{"compound": "Mo3Ti5", "space_group": "P4/mmm", "system": "-2.25% uniaxial strain along [001]", "method": "GGA-PBEsol", "theoretical band-gap energy [eV]": 0.00, "experiment": "unstrained Ti0.625Mo0.375 (alloy, bcc, Im-3m): band gap = 0 eV (a metal, no gap)"}
{"compound": "Pd4Nb3Si4", "space_group": "Immm", "method": "r²SCAN", "cell parameter a [angstrom]": 3.873, "b-axis lattice constant [angstrom]": 6.760, "length of lattice vector c [angstrom]": 12.81, "mass per unit volume [g/cm^3]": 8.085, "mean nearest-neighbour distance [angstrom]": 2.451}
{"compound": "Hg4FeHf", "space_group": "F-43m", "method": "mBEEF", "average DOS within approximately ±0.2 eV of the Fermi level [states/eV per atom]": 0.491, "spin polarization P close to the Fermi level [%]": -5.34, "maximum atom-resolved spin moment [Bohr magnetons]": 3.094}
{"compound": "ordered In0.5Al0.5P0.5As0.5", "space_group": "P3m1", "method": "LDA", "CBM effective mass [m_e]": 0.09}
{"compound": "PbCo3", "space_group": "Cmcm", "method": "r²SCAN", "remark": "doubtful: it relaxed to a cell whose proportions differ from the given one's by over 8%; without LO-TO splitting", "maximum zone-center phonon frequency (no LO-TO splitting) [cm-1]": 236}
{"compound": "MnBAsO", "space_group": "Pmc21", "method": "TM", "theoretical band-gap energy [eV]": 0.00}
{"compound": "Nb4W2AgCu", "space_group": "R-3m", "method": "GGA-PBEsol", "theoretical band-gap energy [eV]": 0.00}
{"compound": "Ni8Nb", "space_group": "I4/mmm", "system": "+1.5% biaxial strain in the (100) plane", "method": "r²SCAN", "magnetization M [μB per atom]": 0.26}
{"compound": "Zn2SeO", "space_group": "P-4m2", "method": "PBEsol+U+D4", "remark": "doubtful", "total (electronic + ionic) dielectric constant": 12.3}
{"compound": "MgAu2SiS3Se", "space_group": "Cm", "method": "evGW0@r²SCAN", "onset energy of strong light absorption (abs. coeff. 10/μm) [eV]": 2.996, "reflectivity at 589 nm [%]": 21.70, "n(589 nm)": 2.744, "k at 589 nm": 0.000, "n(193 nm)": 2.234, "k at 193 nm": 1.597}
{"compound": "In5AgLa", "space_group": "P4/mmm", "system": "-2.25% biaxial strain in the (001) plane, other dimensions held", "method": "r²SCAN", "remark": "doubtful", "average DOS within approximately ±0.2 eV of the Fermi level [states/eV per atom]": 0.387}
{"compound": "BaSrPb2S4", "space_group": "P2/m", "method": "r²SCAN", "CBM effective mass [m_e]": 0.30}